## Ti4V4CN7 (Amm2)
BLYP results
remark: doubtful
largest atomic spin magnetic moment: 0.763 μB